interstitial H in amorphous In-Ga-Zn-O with an In:Ga:Zn atomic ratio of 1:2:1 by DD-PBE0 (remark: a learned potential made the glass; not checked against measurements; some of its traps are shallow in r2SCAN, and may ionise in a larger cell) → SD over sites of E(OH beside 2 trapped e⁻) − E(hydride) at q = -1 0.35 eV
amorphous ternary oxide containing indium and zinc in a mole ratio of 1 to 5, Zn atom (bonded to 5 O; 3.82 Å from the defect) at interstitial H (charge +1; as a hydroxyl; nearest metals Zn at 2.3 Å, Zn at 2.4 Å, Zn at 2.4 Å, Zn at 2.5 Å and Zn at 2.9 Å) by LAK on r2SCAN geometries (remark: such values missed their lab check; a learned potential made the glass; includes a lasting rearrangement of the glass; the sign means little, as η is near 1) → nuclear quadrupole coupling constant C_Q of ⁶⁷Zn 16.6 MHz
wurtzite GaN, chromium dopant on a gallium site, charge 0, spin 3/2, about C1 symmetry, nucleus: Ga with 4 N at 1.95 Å, 3.2 Å from the atom with the most spin by r2SCAN on HSE06 geometries (remark: the isotropic part lacks core polarization; in a test radical the isotropic part was over 25% off the all-electron value) → ⁶⁹Ga isotropic hyperfine coupling 32.2 MHz, axial hyperfine coupling constant b of ⁶⁹Ga (with A∥ = a + 2b) 1.30 MHz
a-Al₂O₃/a-InGaZnO₄ stack, O atom (bonded to 3 Al at 1.74 to 1.90 Å; 2.5 Å from the defect's centre; 5.1 Å into the amorphous Al2O3 from the interface) at an O vacancy (charge 0; 5.1 Å into the amorphous Al2O3 from the interface) in a stack by r2SCAN ΔSCF on HSE06 geometries (remark: atoms' shifts narrowly missed their lab check; one small model of the interface) → change in the same atom's O 1s binding energy on introducing the defect 0.06 eV
amorphous oxide with a metal composition of In:Ga:Zn = 2:3:1, O atom (bonded to 1 In and 2 Ga; 2.40 Å from the defect) at an O vacancy holding two H (charge 0; as two H on metals; the missing O was bonded to 2 In, 1 Ga and 1 Zn; nearest metals In at 1.8 Å, Ga at 2.1 Å, Zn at 2.4 Å, In at 2.4 Å and In at 3.4 Å) by DFT (r2SCAN) (remark: not checked against measurements; a learned potential made the glass; with the core hole its sign may differ) → initial-state O 1s core-level shift (CLS) from the mean O binding energy in the defect-free film 0.18 eV, initial-state ΔBE(O 1s) vs. the same atom without the defect 0.01 eV
the reaction SiHOH* → OH* + SiH* on Si-terminated Mo3Si(110) by optB88-vdW//rev-vdW-DF2 (remark: the same calculation in rev-vdW-DF2 missed its lab check) → E_TS − E_IS, with the adsorbed reactant as initial state 0.46 eV
diamond cubic Si, tin-fluorine pair (Sn_Si–Fᵢ), charge 0, spin 1/2, about Cs symmetry, nucleus: Si with 4 Si at 2.33 to 2.36 Å, 5.44 Å from the atom with the most spin by DD-PBE0 on HSE06 geometries (remark: this charge is never the stable one; probably depends on the cell's size) → ∫(ρ↑ − ρ↓) dV over the atom's Voronoi cell 0.015 electrons
gas-phase dissociative electron attachment e⁻ + AsH(vinyl) → As(vinyl) + H⁻ by ωB97M-V//ωB97X-D3(BJ) (remark: not checked against measurements) → 0 K thermochemical threshold energy 2.15 eV
gaseous [ZnCl(OAc)]2 by PBE0-D3(BJ) → d_min(Zn-Cl), central atom to ligand 2.282 Å, longest Zn-Cl bond length, centre to ligand 2.286 Å, Zn-O bond length (central atom to ligand) 2.013 Å, IAO partial charge of the central Zn atom 1.42 e, q_Bader(Zn), central atom 1.26 e, r(M···M) between the two central atoms 3.059 Å
W (Pm3̄n), solute Co atoms by PBEsol on r2SCAN geometries (remark: the same calculation in r2SCAN missed its lab check) → equilibrium activation energy for diffusion by the interstitial mechanism, relative to its most stable site 4.65 eV
Ga dangling bond (backed by three N) with added F near the interface of Al2O3 on Al0.25Ga0.75N(0001), 0.8 Å deep in Al₀.₂₅Ga₀.₇₅N, interface 1, Ga-face (0001) Al₀.₂₅Ga₀.₇₅N/Al₂O₃ by hybrid DFT (HSE06) (remark: one site in one model; the site was built around H, so may be tight; a lower structure may be missing; the passivant also bonds to other atoms; not checked against measurements) → binding energy (positive if bound) relative to interstitial F 5.1 Å into the Al0.25Ga0.75N (Fermi level at the VBM of Al0.25Ga0.75N) -0.39 eV, binding energy (positive if bound) relative to interstitial F 5.1 Å into the Al0.25Ga0.75N (Fermi level at mid-gap of Al0.25Ga0.75N) 3.72 eV, binding energy (positive if bound) relative to interstitial F 5.1 Å into the Al0.25Ga0.75N (Fermi level at the CBM of Al0.25Ga0.75N) 2.71 eV
binding of F⁻ to [CeF(H₂O)₇]²⁺ in aqueous solution to form [CeF₂(H₂O)₆]⁺ and H₂O by PBE0-D3(BJ)/SMD//B3LYP-D4 with no outer waters (remark: the same calculation in ωB97M-V/SMD missed its lab check; the method's mean absolute error on like measurements is 8.8 log units) → log10 of the association constant at 25 °C 15.3
alpha-Si3N4 (P31c), As on Si's site, on the 6c site with 4 N neighbours at a mean 1.74 Å by r2SCAN with HSE06 band edges (remark: an unsure finite-size correction; the host's gap may be too narrow; this method missed its lab check) → ε(3-/-) − E_v 5.22 eV, E_c − ε(3-/-) 0.92 eV
monoclinic HfO₂, boron dopant on a hafnium site, net charge -1, off-centre B in the optimised geometry, akin to an interstitial with an adjacent vacancy by DFT (r2SCAN) → off-center displacement of B 1.25 Å
BN (F-43m), W on B's site, charge +1, 2 unpaired electrons, no free-carrier scattering by HSE06 (partly with r2SCAN force constants) + T-matrix and Boltzmann transport (remark: the same calculation in r2SCAN missed its lab check on dopants that give free carriers; the defect's scattering is probably a little low; leaves out scattering by the defect's spin or reorientation; from a small supercell, whose images affect the defect strongly) → defect concentration n_d that lowers κ_L by 10% at room temperature 2.6e+18 per cm³, defect concentration n_d that lowers κ_L by 50% at room temperature 4.3e+19 per cm³
adsorbed Ti monomer on Cu(111) stretched biaxially by 1.5% by r2SCAN+rVV10 (remark: not checked against measurements) → lowest hopping diffusion barrier 0.013 eV
CH₃C(C)(CH₃)NH₂* fragmentation step giving CH₃C(C)CH₃* + NH₂* on an Mo(110) slab by RPBE//rev-vdW-DF2 (remark: not checked against measurements) → ΔE_rxn (species adsorbed separately) -0.59 eV
a free-standing (110) film of 6 cation layers cut from tetragonal (P42/nmc) Hf0.5Zr0.5O2, indexed on a 3.6 × 3.6 × 5.2 Å cell, Hf and Zr in alternate planes, in-plane lattice relaxed, with areas as cut, bare by HSE06 on r2SCAN+rVV10 geometries (remark: not checked against measurements; the k-mesh can miss a band edge) → χ (bulk CBM, two-surface average) 3.06 eV
NH₂(ads) on F-precovered Ir(111) with an F areal density of 13.6 × 10^14 cm⁻², supercell area of 1.03 nm² by RPBE//rev-vdW-DF2 (remark: the same calculation in rev-vdW-DF2 missed its lab check on clean surfaces) → formation energy with NH₃(g) and H₂(g) as reference states -0.40 eV, weakening of adsorption relative to the clean surface (positive if weaker) -0.48 eV
amorphous InGaZnO₄ (a-InGaZnO₄), Ga atom (bonded to 4 O; 2.67 Å from the defect) at an O vacancy holding one H (charge -1; as H on metal; the missing O was bonded to 1 In, 1 Ga and 1 Zn; nearest metals In at 1.9 Å, Ga at 2.1 Å, Zn at 2.1 Å, Ga at 2.8 Å and Ga at 3.2 Å) by HSE06 on r2SCAN geometries (remark: such values missed their lab check; a learned potential made the glass; it may ionize in a larger cell; metals trap two of the electrons, and in HSE06 such forms are almost never as stable as charge +1) → ⁷¹Ga C_Q -14.9 MHz
gas-phase reaction SiMe3(OtBu) → SiMe3(OH) + Me2C=CH2 by ωB97M(2)//PBE0-D3(BJ) (remark: not checked against measurements) → enthalpy of activation at 298 K (one step) 241.0 kJ/mol
MoSi2 (I4/mmm), cleavage on the (001) plane, C11b structure, cut between atomic planes 1.33 Å apart, with Si outermost on both sides by DFT (r2SCAN) → cohesive stress at a rigid separation of 0.15 Å 19.7 GPa, cohesive stress at a rigid separation of 0.3 Å 30.0 GPa, cohesive stress at a rigid separation of 0.45 Å 34.6 GPa, cohesive stress at a rigid separation of 0.6 Å 35.5 GPa, cohesive stress at a rigid separation of 0.8 Å 33.7 GPa, cohesive stress at a rigid separation of 1.05 Å 28.8 GPa
amorphous In-Ga-Zn oxide (In:Ga:Zn = 10:1:1), In atom (bonded to 5 O at 2.10 to 2.18 Å) (the 3rd highest in coupling of 3 such), defect-free, quenched sample 2 by HSE06 on r2SCAN geometries (remark: such values missed their lab check, which had only other elements; a learned potential made the glass) → nuclear quadrupole interaction constant C_Q(¹¹⁵In) 168 MHz
antipolar orthorhombic (Pbca) ZrO2, clamped to the polar phase's (111) plane at -2% biaxial strain, in its own lowest orientation by DFT (LDA) (remark: not checked against measurements) → energy relative to the polar orthorhombic Pca2_1 film -18.9 meV per formula unit
perovskite phase of SrTiO₃, (001) epilayer with -1% biaxial strain, sp. gr. I4cm by DFT-PBEsol (remark: not checked against measurements) → energy of the strained cell relative to the stress-free cell 5.3 meV per formula unit, mean biaxial stress (negative if compressive) -2.0 GPa
CrSi2-type TaGe₂, crystal structure from r2SCAN by DFT-PBEsol → ⟨v_F⟩ 4.99 ×10⁵ m/s
wurtzite-type Al₀.₆₇Sc₀.₃₃N with gadolinium substituted on 4.17% of the cation sites, fully relaxed, single Al₃₀Sc₁₆Gd₂N₄₈ SQS by r2SCAN+rVV10 → volumetric mass density 3.692 g/cm3, effective polar phonon frequency (⊥ c) 595 1/cm, effective polar phonon frequency along the c axis 472 1/cm
ZnTe (F-43m), Frank partial of interstitial type, Burgers vector 1/3⟨111⟩, line along ⟨110⟩, fault plane (111), lowest core structure found, dipole array with cores 22 Å apart by DFT (r2SCAN) (remark: not checked against measurements) → θ_min at the Zn core 75 degrees, largest bond angle in the Zn core 151 degrees, min. ΔV_Voronoi/V_bulk, Zn core -9.9 %, maximum Voronoi volumetric strain of an atom at the Zn core, relative to bulk 7.8 %
amorphous oxide with a metal composition of In:Ga:Zn = 1:3:2, O atom (bonded to 1 In, 1 Ga and 3 Zn; 3.98 Å from the defect) at interstitial H (charge -1; as H on metal; nearest metals In at 1.7 Å, Zn at 1.9 Å, Ga at 2.3 Å, Ga at 2.9 Å and In at 3.3 Å) by DFT (r2SCAN) (remark: such values missed their lab check; a learned potential made the glass; usually not the lowest form at this charge) → electric quadrupole coupling constant C_Q of the O-17 nucleus 1.78 MHz, quadrupolar asymmetry parameter η_Q 0.35
non-crystalline Si₂N₂O, one He atom, guest stationary in the most stable position of one cell, its centre 2.75 Å from the nearest atom of the empty glass, nearest guest–host pair He–O at 2.76 Å by r2SCAN+rVV10 (remark: a learned potential made the glass) → QTAIM charge of He -0.02 e, displacement of the most displaced atom of the amorphous host 0.02 Å, host strain energy 0.00 eV
amorphous ternary oxide containing gallium and zinc in a mole ratio of 5 to 1, Ga atom (bonded to 4 O; 3.52 Å from the defect) at an O vacancy holding one H (charge +1; as H on metal; the missing O was bonded to 3 Ga; nearest metals Ga at 1.8 Å, Ga at 2.2 Å, Ga at 2.4 Å, Ga at 3.3 Å and Ga at 3.5 Å) by DFT (r2SCAN) (remark: such values missed their lab check; a learned potential made the glass) → ⁷¹Ga C_Q 12.0 MHz, quadrupolar asymmetry parameter η_Q 0.42
reaction Ru(acac)2* → Ru(CH3C(O)CC(CH3)O)(acac)* + H* on Ru/Si-terminated CsCl-type RuSi(110), acac: acetylacetonate by harmonic transition-state theory on optB88-vdW//rev-vdW-DF2 (remark: the same calculation in rev-vdW-DF2 missed its lab check on barriers) → log10 of the forward rate constant in s⁻¹ at 200 °C -9.0, log10 of the forward rate constant in s⁻¹ at 300 °C -5.2, log10 of the forward rate constant in s⁻¹ at 400 °C -2.5, base-10 logarithm of the per-site reverse rate constant in s⁻¹ at 300 °C and unit coverages -3.2